Task: estimate the MS-B86bl result for the (110) surface of InSn2Se4 (space group I-42d) (3.5 Å thin film).
Answer: density of states within about 0.2 eV of the Fermi energy 0.383 states/eV per atom

Q: What does mBEEF give for the (100) surface of GdCo2B2 (space group I4/mmm) (8.8 Å thin film) (remark: doubtful)?
A: The density of states within about 0.2 eV of the Fermi energy is 0.420 states/eV per atom, the spin polarization near the Fermi level is -1.92 % and the highest spin moment of any atom is 6.983 Bohr magnetons.

Q: What does DFT-PBEsol give for the (100) surface of FeCoPt4Ni2 (space group I4/mmm) (7.6 Å thin film)?
A: The density of states within about 0.2 eV of the Fermi energy is 1.390 states/eV per atom, the spin polarization near the Fermi level is -44.08 % and the highest spin moment of any atom is 3.143 Bohr magnetons.

Task: estimate the DFT-r2SCAN result for BaYAg2 (space group P4/mmm).
Answer: density of states within about 0.2 eV of the Fermi energy 0.834 states/eV per atom and average band velocity magnitude at EF 4.317 10⁵ m/s

Q: What does r2SCAN+SOC give for the (110) surface of Pt5Cu (space group P4/mmm) (3.9 Å thin film) (remark: doubtful)?
A: The density of states within about 0.2 eV of the Fermi energy is 1.243 states/eV per atom.

Q: What does MGGAC give for Sn3Si6C (space group Imm2)?
A: The density of states within about 0.2 eV of the Fermi energy is 0.128 states/eV per atom.

Task: estimate the DFT-HSE06 result for the (110) surface of Y5RuIr4 (space group P4/mmm) (7.2 Å thin film) (remark: doubtful).
Answer: density of states within about 0.2 eV of the Fermi energy 0.412 states/eV per atom

Q: What does DFT-PBEsol give for the (110) surface of Zr3AlN (space group Cmcm) (6.4 Å thin film)?
A: The density of states within about 0.2 eV of the Fermi energy is 1.015 states/eV per atom.